First-principles data

| Crystal | Case | Method | Remark | Rice-Wang change in work of separation per solute atom, solute on the Cu fracture surface (negative if embrittling) [eV] | Δ(2γ_int), solute on the Cu fracture surface [J m-2] |
|---|---|---|---|---|---|
| Ru at the coincidence-site interface formed by joining Cu(111) to W(110) | one solute atom per 1.11 nm², matched at 10:8 surface cells, rotated by 5.3°, W strained by -0.3% and -2.3% | r²SCAN | this method missed its lab check; an idealized interface, with no sites tried inside the W; the conductor would break within itself first | 1.15 | 0.17 |